formula  symmetry  functional  near-Fermi-level density of states (DOS, window half-width ≈ 0.4 eV) [states/eV per atom]  max. atomic spin moment m_s [Bohr magnetons]
orthorhombic CdFeO₂  Pmmm  GGA-PBE  0.681  3.443